Calculated properties

According to r²SCAN+rVV10, against HSE06's band edges, the As_Se defect in Be3 Cd1 Se4 (I-42m, tetragonal) has a deepest defect energy level (above the VBM or below the CBM, whichever is closer) of 1.19 eV, an energy of the defect's acceptor level (E_VBM = 0) of 1.19 eV, a defect capture barrier E_b (classical) of 2.54 eV and a peak position of the acceptor luminescence band of 1.96 eV.
According to r²SCAN+rVV10, Hg3CdS4 (I-42m) has a compression modulus of 62 GPa.
According to r²SCAN, the V_N⁰ defect in In2 N1 Sr4 (I41/amd, tetragonal) (μ_N at the N-rich limit) has a formation energy of 2.4 eV.
According to r²SCAN, Al8 Co4 Zr3 (Fm-3m, cubic) has a formation enthalpy of -0.6 eV per atom.
At the r²SCAN+rVV10 level, Mg3 N4 W1 (Pm, monoclinic) shows an atomic volume of 13 Å3/atom.
According to r²SCAN, N2 Pb2 Sc3 (R-3m, rhombohedral) has an atomic volume of 19 Å3/atom.
At the r²SCAN level, As2 Ge1 O5 (Pbcn, orthorhombic) shows a theoretical bandgap of 1.1 eV.
At the r²SCAN level, the Hf3 O8 Sn1(100) surface (Pmmm, orthorhombic) shows a surface energy γ of 1.4 J/m2.
According to r²SCAN, Mn3 Si1 Zr2 (P63/mmc, hexagonal) has an average energy of a set of vacancies of 2.35 eV.
At the r²SCAN level, In1 Li3 Se4 Si1 Te1 (P21, monoclinic) shows an atomic volume of 26 Å3/atom.
At the r²SCAN level, Hf2ZnGe3Se (P4/nmm) shows an atomic volume of 18 Å3/atom.
At the r²SCAN+rVV10 level, Bi1 Li7 S2 (C2/m, monoclinic) shows a compression modulus of 34 GPa.
At the r²SCAN level, F5 Ni1 Y1 (C2/c, monoclinic) shows a G of 39 GPa and a Young modulus of 103 GPa.
At the r²SCAN level, Cs1 Sc3 Te4 (R-3m, rhombohedral) shows an atomic volume of 31 Å3/atom.
At the r²SCAN+rVV10 level, KCu2GeSe4 (I-42m) (remark: the magnetic order is undecided) shows a net magnetic moment μ of 0.0 Bohr magnetons per atom.
At the r²SCAN level, Ba3 O6 W1 (Cc, monoclinic) shows a net magnetic moment μ of 0.0 Bohr magnetons per atom.